Calculated properties

## Mo((CH3)3CN)2(N(CH3)2)2 adsorbed on Mo/Si-terminated tetragonal MoSi2(110)
optB88-vdW//rev-vdW-DF2 results
remark: the same calculation in rev-vdW-DF2 missed its lab check on binding energies
harmonic free energy of adsorption at 10 Pa (200 °C): -1.32 eV
harmonic free energy of adsorption at 10 Pa (300 °C): -0.91 eV
harmonic free energy of adsorption at 10 Pa (400 °C): -0.50 eV

## SiH2F2 adsorbed on Si-terminated ZrSi2(021) (axes c < a < b)
rev-vdW-DF2 results
remark: this method missed its lab check on binding energies
harmonic free energy of adsorption at 10 Pa (200 °C): 0.83 eV
harmonic free energy of adsorption at 10 Pa (300 °C): 1.06 eV
harmonic free energy of adsorption at 10 Pa (400 °C): 1.28 eV